Simulation summary

Within PET-OMat-S (machine-learned potential), H$_{6}$FeO$_{3}$F$_{3}$ (space group R3m) (remark: not the ground state; doubtful: it relaxed to a cell whose proportions differ from the given one's by over 8%) is found to have a lowest optical-branch frequency at the BZ center (negative for an imaginary mode) of 71.78 1/cm.

Within PET-MAD-S 1.6 (machine-learned potential), PbTa$_{6}$C$_{3}$Ge$_{4}$ (space group R3m) is found to have a lowest optical-branch frequency at the BZ center (negative for an imaginary mode) of -50.99 1/cm.

Within HSE06, intermetallic Co$_{2}$NiAl (space group P4/mmm) is found to have a lowest optical-branch frequency at the BZ center (negative for an imaginary mode) of 173.7 1/cm.

Within MACE-MPA-0+D3(BJ) (machine-learned potential), C4O2Se4 (space group P21/c) (remark: doubtful: it relaxed to a cell whose proportions differ from the given one's by over 8%) is found to have a lowest optical-branch frequency at the BZ center (negative for an imaginary mode) of 21.91 1/cm.

Within PET-OMat-S (machine-learned potential), Ge$_{8}$Si$_{7}$C (space group R3m) is found to have a lowest optical-branch frequency at the BZ center (negative for an imaginary mode) of 40.19 1/cm.

Within SevenNet-l3i5 (machine-learned potential), the calcium bismuth zirconium oxide CaBi$_{2}$ZrO$_{6}$ (space group P-6m2) is found to have a lowest optical-branch frequency at the BZ center (negative for an imaginary mode) of -163.7 1/cm.

Within EAM (force field), intermetallic Ag$_{4}$Au$_{5}$Pd (space group P2/m) is found to have a lowest optical-branch frequency at the BZ center (negative for an imaginary mode) of 49.31 1/cm.

Within SevenNet-l3i5 (machine-learned potential), the thallium titanium oxide Tl$_{2}$Ti$_{2}$O$_{7}$ (space group C2/m) is found to have a lowest optical-branch frequency at the BZ center (negative for an imaginary mode) of 66.66 1/cm.

intermetallic MoCr$_{4}$Zn (space group F-43m) was studied in HSE06, where its lowest optical-branch frequency at the BZ center (negative for an imaginary mode) equals 188.1 1/cm.

intermetallic VNbFe$_{4}$ (space group F-43m) was studied in PBEsol (remark: doubtful), where its lowest optical-branch frequency at the BZ center (negative for an imaginary mode) equals 106.7 1/cm.

SnSi5Ge6 (space group C222) was studied in PET-OMat-S (machine-learned potential), where its lowest optical-branch frequency at the BZ center (negative for an imaginary mode) equals 71.33 1/cm.

Ge6O (space group P-31m) was studied in GFN1-xTB (tight binding) (remark: doubtful), where its lowest optical-branch frequency at the BZ center (negative for an imaginary mode) equals -200.9 1/cm.

Within PET-OMat-S (machine-learned potential), Sc$_{2}$RuRhCo$_{4}$C$_{2}$ (space group I4/mmm) is found to have a lowest optical-branch frequency at the BZ center (negative for an imaginary mode) of 109.1 1/cm.

the vanadium silver selenide V$_{6}$AgSe$_{8}$ (space group R-3) was studied in SevenNet-l3i5 (machine-learned potential), where its lowest optical-branch frequency at the BZ center (negative for an imaginary mode) equals -31.98 1/cm.

the cesium sodium zinc sulfide CsNaZnS$_{2}$ (space group C2/c) was studied in PBEsol, where its lowest optical-branch frequency at the BZ center (negative for an imaginary mode) equals 29.81 1/cm.

intermetallic Ce$_{2}$Pd$_{4}$CuGa$_{3}$ (space group P-4m2) was studied in PET-OMat-S (machine-learned potential), where its lowest optical-branch frequency at the BZ center (negative for an imaginary mode) equals 53.54 1/cm.

Within Stillinger-Weber (force field), Cd$_{6}$S$_{3}$SeTe$_{2}$ (space group Cm) is found to have a lowest optical-branch frequency at the BZ center (negative for an imaginary mode) of 59.85 1/cm.

Within GFN1-xTB (tight binding), W3NbSe8 (space group P-6m2) is found to have a lowest optical-branch frequency at the BZ center (negative for an imaginary mode) of 12.22 1/cm.

Within PBEsol, intermetallic Ni$_{2}$AuAgPb$_{4}$ (space group P2/m) is found to have a lowest optical-branch frequency at the BZ center (negative for an imaginary mode) of 41.22 1/cm.

intermetallic Sc$_{2}$Ni$_{9}$Ga (space group P4/mmm) was studied in PBEsol, where its lowest optical-branch frequency at the BZ center (negative for an imaginary mode) equals 101.5 1/cm.

C$_{5}$H$_{5}$BrClN (space group Pca2$_{1}$) (at a pressure of 0.5 GPa) was studied in rVV10, where its lowest optical-branch frequency at the BZ center (negative for an imaginary mode) equals 18.51 1/cm.

the lead magnesium sulfide Pb$_{3}$MgS$_{4}$ (space group P4/mmm) was studied in PET-MAD-S 1.6 (machine-learned potential), where its lowest optical-branch frequency at the BZ center (negative for an imaginary mode) equals -115.4 1/cm.

Within PBEsol, TiZnCd2In3 (space group C2/m) is found to have a lowest optical-branch frequency at the BZ center (negative for an imaginary mode) of 18.63 1/cm.

the magnesium aluminum tin oxide MgAl$_{2}$SnO$_{6}$ (space group R3) was studied in rigid-ion Morse (force field), where its lowest optical-branch frequency at the BZ center (negative for an imaginary mode) equals 217.2 1/cm.

Within PBEsol, RuAuF6 (space group P-31c) is found to have a lowest optical-branch frequency at the BZ center (negative for an imaginary mode) of -31.42 1/cm.

Within PET-OMAD-S (machine-learned potential), intermetallic Au$_{8}$AgIn$_{2}$ (space group C2/m) is found to have a lowest optical-branch frequency at the BZ center (negative for an imaginary mode) of 38.03 1/cm.

the indium iridium oxide In$_{3}$IrO (space group R-3c) was studied in SevenNet-0 (machine-learned potential), where its lowest optical-branch frequency at the BZ center (negative for an imaginary mode) equals -81.08 1/cm.

C$_{8}$H$_{7}$BrO$_{2}$Ru (space group P-1) was studied in r2SCAN+D3(BJ), where its lowest optical-branch frequency at the BZ center (negative for an imaginary mode) equals 35.14 1/cm.

C$_{3}$H$_{3}$IN$_{2}$O$_{3}$ (space group P2$_{1}$/m) (at a pressure of 1.5 GPa) was studied in r2SCAN+D3(BJ), where its lowest optical-branch frequency at the BZ center (negative for an imaginary mode) equals 45.19 1/cm.

Ni13CoIr2 (space group P4/mmm) was studied in PBEsol, where its lowest optical-branch frequency at the BZ center (negative for an imaginary mode) equals -105.9 1/cm.

Within PBEsol+D3(BJ), SrAgTeCl (space group P4/nmm) is found to have a lowest optical-branch frequency at the BZ center (negative for an imaginary mode) of 41.14 1/cm.

Within PET-OMat-S (machine-learned potential), Mn$_{2}$Hf$_{2}$CSi$_{2}$ (space group I4/mmm) is found to have a lowest optical-branch frequency at the BZ center (negative for an imaginary mode) of 93.79 1/cm.